First-principles data

* Al2 Ga1 In1 N4 in No. 111: GGA-PBEsol formation energy -0.85 eV/atom